| crystal | symmetry | measured | method | calculated bandgap [eV] |
|---|---|---|---|---|
| Ca4Bi2O9 | P-3c1 | - | HSE06 | 3.2 |
| ordered In0.875Al0.125P | F-43m | - | HSE06 | 1.7 |
| Ag2Al2Te3Se | C2 | - | DD-r²SCANH with spin-orbit coupling | 2.2 |
| cubic BaSnO3 | Pm-3m | band gap = 3.1 eV (perovskite) | evGW0 | 3.3 |
| Cs2SnS3 | C2/m | - | HSE06 | 3.5 |
| Sr7Mn4O15 | P21/c | - | r²SCAN+U+rVV10 | 2.7 |
| Ca3SiO5 | P63mc | - | r2SCAN | 3.4 |
| NaSbBr4 | P2/c | - | HSE06 | 3.4 |
| LiVSiO4 | Cmcm | - | r²SCAN+U | 1.7 |
| Tl2Ti4O9 | C2/m | - | r²SCAN+rVV10 | 3.0 |
| KAg3Te2 | C2/m | - | HSE06 | 0.9 |
| Mo24AuSi7 | Im-3 | - | r2SCAN | 0.0 |
| SiSe | Pnma | - | HSE06 | 0.0 |
| ordered Mg0.4Zn0.6Se | I-4m2 | - | HSE06 | 2.8 |
| ordered Ga0.5Al0.5N | Pna21 | - | DD-r²SCANH with spin-orbit coupling | 5.2 |
| ZrMo2O8 | P-3m1 | - | G0W0 with spin-orbit coupling | 5.3 |